crystal  case  theory  remark  Hf Bader charge (ground state) [e]
hydroxylated wurtzite ZnO(0001), with 5.6 bridging OH per nm²  Hf atom (bonded to 4 Cl, and to O of the surface) of intact adsorbed HfCl4, coverage 0.92 per nm²  r2SCAN on r2SCAN+rVV10 geometries  the slab has an unscreened polarization field; a bond of the surface opens  2.38